Within r2SCAN, Mn→Ni substitution (Mn in place of Ni) at the Σ3 (112)[11̄0] symmetric tilt GB in CsCl-structure NiAl (replacing nickel 2.4 Å from the grain-boundary plane, one solute atom for every 0.80 nm²) (remark: not checked against measurements) is found to have a solute binding energy relative to a substitutional site in bulk NiAl, negative if bound of -0.04 eV.